Calculated properties

formula & case & functional & Wiberg bond index (WBI) of the Se–oxo bond & lowest Se–hydroxide bond order (Wiberg) & max. WBI(Se–OH) \\
\hline
aqueous [SeO(OH)2] & trigonal pyramidal, singlet & ωB97M-V/SMD//B3LYP-D4 with no outer waters & 1.25 & 0.76 & 0.78 \\